{"compound": "ZnTe", "space_group": "F-43m", "system": "substitutional Ga on the Zn site at the (111) intrinsic stacking fault, charge +1", "method": "r²SCAN", "remark": "not checked against measurements", "dopant segregation energy at the site closest to the fault plane, taken from the side of the polar fault with the lower dopant energy, negative values meaning segregation is favored [eV]": 0.005, "dopant segregation energy at the most favorable site near the fault, taken from the side of the polar fault with the lower dopant energy, negative values meaning segregation is favored [eV]": 0.002}
{"compound": "Nb", "space_group": "Im-3m", "system": "Pd on Nb's site at the coherent twin boundary on (112), after sliding sideways from the ideal structure", "method": "RPBE on r2SCAN geometries", "remark": "not checked against measurements", "segregation energy at the site closest to the fault plane (negative = bound) [eV]": -0.008}